Computed values

Au$_{2}$Hg(1 5 0) surface in #71 by r²SCAN+rVV10 (remark: perhaps lowered by a distortion) => surface energy per unit area 0.91 J m-2